DFT results

Task: estimate the PET-OMAD-S (machine-learned potential) result for Ga₂PN in P4̄m2.
Answer: bulk elastic modulus 114 GPa

Q: What does PBEsol give for InAlPAs in Pmm2 ((001) in-plane biaxial strain of -0.5%)?
A: The bulk elastic modulus is 71 GPa.

Q: What does MACE-MPA-0 (machine-learned potential) give for LiAuGe in P63/mmc?
A: The bulk elastic modulus is 73 GPa.

Task: estimate the PBEsol result for Nb₂TaCN₂ in P3m1.
Answer: bulk elastic modulus 327 GPa